Computed values

Formula; Case; Functional; Result
gaseous P(NH2)(NHtBu)2; name: aminobis(tert-butylamino)phosphine; ωB97M-V//ωB97X-D3(BJ); "N 2p share of the orbital emptied by vertical ionization 37 %; P 3p share of the orbital emptied by vertical ionization 35 %; P 3s share of the orbital emptied by vertical ionization 14 %; H 1s share of the orbital emptied by vertical ionization 6 %; root-mean-square radius of the orbital emptied by vertical ionization 1.9 Å"
gaseous Pd(OH)(Me-amd); name: (N,N'-dimethylacetamidinato)(hydroxo)palladium; ωB97M-V//ωB97X-D3(BJ); "N 2p share of the orbital emptied by vertical ionization 69 %; Pd 4d share of the orbital emptied by vertical ionization 16 %; H 1s share of the orbital emptied by vertical ionization 8 %; root-mean-square radius of the orbital emptied by vertical ionization 1.8 Å"
gaseous Ga(OH)(Me-amd)2; name: bis(N,N'-dimethylacetamidinato)(hydroxo)gallium; ωB97M-V//ωB97X-D3(BJ); "N 2p share of the orbital emptied by vertical ionization 87 %; H 1s share of the orbital emptied by vertical ionization 10 %; root-mean-square radius of the orbital emptied by vertical ionization 1.8 Å"